Calculated properties

amorphous InGaZnO4, Ga atom (bonded to 4 O; 3.69 Å from the defect) at an O vacancy (charge +2; the missing O was bonded to 1 In, 1 Ga and 1 Zn; nearest metals Zn at 2.0 Å, Ga at 2.3 Å, In at 2.5 Å, Ga at 3.1 Å and Ga at 3.3 Å) by LAK on r2SCAN geometries (remark: such values missed their lab check; a learned potential made the glass) → C_Q(⁷¹Ga) -9.7 MHz